We ran r2SCAN on Pb_Al in GaAlAsSb (#160) (1 in 7) and found that its cell length a is 4.229 angstrom, its cell length c is 20.61 angstrom, its ⟨d⟩ from the doped site to its 4 NNs is 2.861 angstrom and its ΔV_atom/V_atom is 2.906 %.

We ran PBEsol on Hg_Al in InGa2AlSb4 (#25) (under -1.6% of biaxial strain in the (001) plane ({001} on the underlying tetragonal axes), 1 in 4) and found that its cell length a is 4.333 angstrom, its b-axis lattice constant is 4.337 angstrom, its cell length c is 12.74 angstrom, its ⟨d⟩ from the doped site to its 4 NNs is 2.747 angstrom and its ΔV_atom/V_atom is 0.845 %.

When Hf substituting for Sc in ScZn3 (P63/mmc) (25% Hf) is calculated with PBEsol, the cell length a is 5.784 angstrom, the cell length c is 4.313 angstrom, the ⟨d⟩ from the doped site to its 12 NNs is 2.838 angstrom and the ΔV_atom/V_atom is -0.806 %.

We ran PBEsol on Si_Sb (site 3 of 3) in In4Al2As3Sb3 (#156) (1 in 9) and found that its cell length a is 4.347 angstrom, its cell length c is 21.32 angstrom, its ⟨d⟩ from the doped site to its 4 NNs is 2.481 angstrom and its ΔV_atom/V_atom is -1.793 %.